First-principles data

Calculations on the reaction Mo(NH2)I2* → Mo(NH2)I* + I* on Mo/N-terminated β-Mo2N(001) with harmonic transition-state theory on r2SCAN+rVV10//rev-vdW-DF2 (remark: the same calculation in rev-vdW-DF2 missed its lab check on barriers; the program warned about an electronic state) yield a log10 of the forward rate constant in s⁻¹ (200 °C) of 10.4, a log10 of the forward rate constant in s⁻¹ (300 °C) of 10.8, a log10 of the forward rate constant in s⁻¹ (400 °C) of 11.0 and a log10 of the backward rate constant in s⁻¹ (300 °C, per site at unit coverages) of 6.8.